Compound, System, Theory, Remark, Energy required for desorption of the etch product [eV]
"alpha-AlF3 (01-12), 5-fold coordinated site", "reaction Al(CH3COO)2* + F* → Al vacancy + AlF(CH3COO)2(g) at a top Al atom (originally bonded to 5 F), 1.92 nm² cell", r2SCAN+rVV10, not checked against measurements; a state may be metastable, 6.45
β-ZrF4(100) with one added ZrF4 unit, "reaction ZrI* + 3 F* → ZrF3I(g) at the added Zr atom (originally bonded to 6 F), 1.54 nm² cell", rev-vdW-DF2//r2SCAN+rVV10, not checked against measurements, 1.33
amorphous SiO2 with 1.4 free OH per nm², "reaction Si(HCOO)4* + 4 H* (on O) → Si vacancy holding 4 H + Si(HCOO)4(g) at a top Si atom (originally bonded to 4 O), 1.45 nm² cell", RPBE//r2SCAN+rVV10, "not checked against measurements; a state may be metastable; another Si also takes a fifth neighbour, which the equation doesn't show; one patch of a glass that a learned potential made; the site is in a strained three-membered ring; the surface is metastable, as it has a lower form", -0.24
(001) surface of SnF4, "reaction Sn(SCH3)* + 3 F* → Sn vacancy + SnF3(SCH3)(g) at a top Sn atom (originally bonded to 6 F), 1.65 nm² cell", RPBE//r2SCAN+rVV10, not checked against measurements, 1.32
Co(0001) (one adatom), "reaction Co(hfac)2* → Co(hfac)2(g) at the added Co atom (originally bonded to 3 Co), 1.31 nm² cell", RPBE//r2SCAN+rVV10, not checked against measurements; another spin state is close in energy; crowded by its periodic images, -1.51
(100) surface of HfF4, "reaction Hf(N2H4)2* + 4 F* → Hf vacancy + HfF4(N2H4)2(g) at a top Hf atom (originally bonded to 6 F), 1.52 nm² cell", rev-vdW-DF2//r2SCAN+rVV10, not checked against measurements, 3.63
fluorine-terminated bixbyite-type In2O3(111) with a F surface density of 3.4 nm⁻², "reaction In(THF)* + 3 F* → In vacancy + InF3(THF)(g) at a top In atom (originally bonded to 3 O and 3 F), 1.78 nm² cell", RPBE//r2SCAN+rVV10, not checked against measurements; a state may be metastable, 2.55
YF3(010) plus one YF3 unit, "reaction Y* + 3 F* → YF3(g) at the added Y atom (originally bonded to 6 F), 1.66 nm² cell", r2SCAN+rVV10, not checked against measurements, 3.49
PbF2(111) in the β phase, "reaction PbI2* → Pb vacancy + PbI2(g) at a top Pb atom (originally bonded to 7 F), 1.35 nm² cell", r2SCAN+rVV10, not checked against measurements; may include a rearrangement of the surface; the vacancy's form may be peculiar to r2SCAN+rVV10, 2.73
SrF2(111), "reaction Sr(dmae)2* → Sr vacancy + Sr(dmae)2(g) (dmae = 2-dimethylaminoethoxide) at a top Sr atom (originally bonded to 7 F), 1.29 nm² cell", rev-vdW-DF2//r2SCAN+rVV10, not checked against measurements; crowded by its periodic images, 6.11
fluorinated monoclinic HfO2(-111) surface at a F coverage of 18.3 nm⁻², "reaction Hf(NMe3)* + 4 F* → Hf vacancy + HfF4(NMe3)(g) at a top Hf atom (originally bonded to 6 F; already out on the surface, 6.3 Å from its lattice site), in a rebuilt form of the surface, 1.31 nm² cell", rev-vdW-DF2//r2SCAN+rVV10, "not checked against measurements; the surface has many rebuilt forms, and lower ones may exist; the surface is metastable, as it has a lower form", 2.53
(110) surface of CuI, "reaction Cu(CH3)* → Cu vacancy + Cu(CH3)(g) at a top Cu atom (originally bonded to 3 I), 1.52 nm² cell", RPBE//r2SCAN+rVV10, not checked against measurements; includes a rearrangement of the surface; the vacancy's form may be peculiar to r2SCAN+rVV10, 0.88
fluorine-terminated bixbyite-type Y2O3(111) with a F surface density of 3.1 nm⁻², "reaction Y(py)* + 3 F* → Y vacancy + YF3(py)(g) (py = pyridine) at a top Y atom (originally bonded to 3 O and 3 F), 1.94 nm² cell", RPBE//r2SCAN+rVV10, not checked against measurements; a state may be metastable, 4.88
(110) surface of ZnF2, "reaction Zn(en)* + 2 F* → Zn vacancy + ZnF2(en)(g) (en = ethylenediamine) at a top Zn atom (originally bonded to 5 F), 1.65 nm² cell", ωB97M-V//r2SCAN+rVV10, not checked against measurements, 5.17
(100) surface of HfF4, "reaction Hf(en)* + 4 F* → Hf vacancy + HfF4(en)(g) (en = ethylenediamine) at a top Hf atom (originally bonded to 6 F), 1.52 nm² cell", rev-vdW-DF2//r2SCAN+rVV10, not checked against measurements, 3.51
FeCl2(10-14), "reaction Fe(CH3CN)2* + 2 Cl* → Fe vacancy + FeCl2(CH3CN)2(g) at a top Fe atom (originally bonded to 5 Cl), 1.50 nm² cell", RPBE//r2SCAN+rVV10, not checked against measurements; includes a rearrangement of the surface; its electronic state is in doubt; the vacancy's form may be peculiar to r2SCAN+rVV10, -0.58
"surface-fluorinated α-Al2O3(0001), 10.2 F nm⁻²", "reaction Al(Me2amd)3* → Al vacancy + Al(Me2amd)3(g) (Me2amd = N,N'-dimethylacetamidinate) at a top Al atom (originally bonded to 3 F and 3 O), in a rebuilt form of the surface, 1.37 nm² cell", HSE06-D3(BJ)//r2SCAN+rVV10, "not checked against measurements; a state may be metastable; the surface has many rebuilt forms, and lower ones may exist", 5.93
(01-12) surface of InF3, "reaction In(OH)2* + F* → In vacancy + InF(OH)2(g) at a top In atom (originally bonded to 6 F), 1.17 nm² cell", HSE06-D3(BJ)//r2SCAN+rVV10, not checked against measurements, 5.13
hexacoordinate site on the (100) face of ScF3, "reaction Sc(PMe3)* + 3 F* → Sc vacancy + ScF3(PMe3)(g) at a top Sc atom (originally bonded to 6 F), 1.62 nm² cell", HSE06-D3(BJ)//r2SCAN+rVV10, not checked against measurements; a state may be metastable; includes a rearrangement of the surface; the vacancy's form may be peculiar to r2SCAN+rVV10, 5.00
(10-10) surface of LaCl3, "reaction La(OH)* + 2 Cl* → La vacancy + LaCl2(OH)(g) at a top La atom (originally bonded to 8 Cl), 1.96 nm² cell", rev-vdW-DF2//r2SCAN+rVV10, not checked against measurements, 4.63
(10-14) surface of MnCl2, "reaction MnI* + Cl* → Mn vacancy + MnClI(g) at a top Mn atom (originally bonded to 5 Cl), 1.58 nm² cell", r2SCAN+rVV10, not checked against measurements, 2.78
(10-14) surface of NiCl2, "reaction Ni(CH3COO)2* → Ni vacancy + Ni(CH3COO)2(g) at a top Ni atom (originally bonded to 5 Cl), 1.44 nm² cell", ωB97M-V//r2SCAN+rVV10, not checked against measurements; a structure isn't fully relaxed; another spin state is close in energy, 3.38
GaF3(01-12) plus one GaF3 unit, "reaction GaBr3* → GaBr3(g) at the added Ga atom (originally bonded to 6 F), 2.01 nm² cell", r2SCAN+rVV10, not checked against measurements, 2.30
(001) surface of CuCl2, "reaction Cu(acnac)2* → Cu vacancy + Cu(acnac)2(g) (acnac = 4-iminopent-2-en-2-olate) at a top Cu atom (originally bonded to 4 Cl), 1.67 nm² cell", RPBE//r2SCAN+rVV10, "not checked against measurements; a lower magnetic state may exist; a state is an ion pair, not a neutral adsorbed molecule; a state may be metastable; an electron also moves, which the equation doesn't show; its electronic state is in doubt", 0.31